compound & symmetry & theory & remark & result \\
\hline
Sm$_{3}$Pt$_{4}$Al$_{4}$ intermetallic & Immm & PBE & 4f moments left out & net spin moment 0.00 μB/atom \\
InVCl3 & R-3 & r²SCAN+U+rVV10 & - & max. atomic moment 2.47 Bohr magnetons; saturation magnetization 0.00 T; energy of the lowest non-ferromagnetic order relative to the ferromagnetic state -12 meV per magnetic atom \\